DFT results

Pt(111) clean surface, reaction Hf(NMe2)4 → Hf(NMe2)3* + NMe2* (dissociative adsorption), surface cell area 1.07 nm² by r²SCAN+rVV10 (remark: crowded by its periodic images; its electronic state is in doubt; the saddle covers only a later part of the step) → ΔZPE‡ (transition state minus adsorbed state) 0.00 eV, zero-point energy correction to the transition-state energy relative to the separated reactants 0.00 eV